DFT results

Formula, Case, Theory, Remark, Result
baddeleyite-type hafnium dioxide, "copper at an interstitial site next to silicon substituting for hafnium, most stable geometry for each charge state", HSE06, not checked against measurements, "ΔEf (q = +1, EF = E_VBM) at a hydrostatic volume change ΔV/V0 = -1.5% -27 meV; ΔEf (q = +1, EF = E_VBM) at a hydrostatic volume change ΔV/V0 = +1.5% 11 meV; ΔE_form (-2% biaxial strain, (001) plane, q = +1, EF at VBM) -433 meV; ΔE_form (+2% biaxial strain, (001) plane, q = +1, EF at VBM) 294 meV; change in defect formation energy at -1% strain under uniaxial stress along [100], charge state +1, Fermi level at the VBM -86 meV; change in defect formation energy at +1% strain under uniaxial stress along [100], charge state +1, Fermi level at the VBM 87 meV"
amorphous TiO₂ with 4.1×10¹⁴ OH/cm², "reaction SiMe3(NMe2) → SiC5H15N(H)* (in which the surface's O-H bond parts, with what it took from the surface in brackets; SiMe3(NMe2) = (dimethylamino)trimethylsilane), 1.46 nm² supercell", r²SCAN+rVV10, one patch of a glass that a learned potential made, length of the new N-H bond in the product 1.04 Å
Si vacancy near the Si₄O₅N₂/Si(001) interface, "5.0 Å into the Si from interface 2, at a site bonded to 4 Si", r2SCAN, one site in one model; the defect moves or rebonds away from this site; a nearby site is lower; a lower state of another sort isn't counted; the same calculation in HSE06 missed its lab check, "Et − Ev (0/-1), Si 0.29 eV"
aqueous equilibrium [WO3(OH)]⁻ + C2H4O2 + H2O ⇌ [WO2(C2H3O2)(OH)2(H2O)]⁻, "ligand, in any protonation state: acetate", ωB97M-V/SMD//B3LYP-D4 with 12 explicit outer waters plus a DLPNO-CCSD(T) correction found without them, "not checked against measurements, and ωB97M-V/SMD's mean absolute error on binding constants is 1.8 log units", log K value for the reaction at 25 °C 1.2
NH₃ on NH-precovered Ir(111) (5.8 NH/nm²), surface cell area 1.03 nm², r²SCAN+rVV10//rev-vdW-DF2, the same calculation in rev-vdW-DF2 missed its lab check on clean surfaces, adsorption energy (negative values indicate binding) -0.83 eV; ΔE_ads relative to the clean surface (positive = weaker adsorption) 0.64 eV
(110) facet of MgF₂, "reaction Mg* + F* + HNMe2(g) → Mg(NMe2)* + HF(g) at a top Mg atom (originally bonded to 5 F), 1.58 nm² surface cell", RPBE//r²SCAN+rVV10, not checked against measurements, ΔE_rxn for the ligand-uptake step 2.93 eV
Ag at the Σ9 (221)[1-10] symmetric tilt grain boundary in fcc Cu, "substituting on the most open Cu site, one solute atom per 0.77 nm²", r2SCAN, this method missed its lab check, segregation energy relative to a substitutional site in bulk Cu (negative = favorable segregation) -0.24 eV
MoCl(CO)₂ + Cl⁺ + 2e⁻ channel in the electron ionization of gas-phase MoCl₂(CO)₂, -, B2GP-PLYP-D3(BJ)//ωB97X-D3(BJ), not checked against measurements; a ground state's spin is unsure, thermodynamic threshold energy at 0 K 16.95 eV
surface reaction H₂O* + I* → HI* + OH* on the Al-terminated Al₃Ta(110) surface, -, optB88-vdW//rev-vdW-DF2, the same calculation in rev-vdW-DF2 missed its lab check; a lower minimum lies just before the saddle, transition-state energy relative to the separately adsorbed reactants 0.52 eV
amorphous InGaZnO_x (In/Ga/Zn molar ratio 2/1/1), "O atom (neighbours Zn at 1.86 Å (which has 3 O), In at 2.19 Å (5 O), In at 2.28 Å (5 O), In at 2.47 Å (6 O); 3.86 Å from the defect) at an O vacancy (charge 0; the missing O was bonded to 3 In and 1 Ga; nearest metals In at 1.5 Å, In at 1.9 Å, Ga at 2.4 Å, In at 2.8 Å and Zn at 3.2 Å)", r²SCAN with a full core hole, such values missed their lab check; a learned potential made the glass; includes a lasting rearrangement of the glass, shift in the O K-edge absorption threshold with respect to the same atom without the defect 0.14 eV; shift in the center of gravity of the O K-edge absorption relative to the same atom without the defect -0.53 eV
Σ27 (552)[1-10] symmetric tilt grain boundary in fcc Al, -, RPBE, not checked against measurements, "work of separation, W_sep 1.27 J m⁻²"
low-density non-crystalline InGaZnO₄ (mass density 5.24 g/cm³), "In atom (bonded to 5 O; 2.75 Å from the defect) at interstitial H (charge +1; as a hydroxyl; nearest metals Zn at 2.5 Å, Zn at 2.6 Å, Zn at 2.6 Å, In at 2.7 Å and In at 3.2 Å)", r2SCAN, "such values missed their lab check, which had only other elements; a learned potential made the glass; includes a lasting rearrangement of the glass", C_Q (e²qQ/h) of ¹¹⁵In 239 MHz; EFG tensor asymmetry 0.57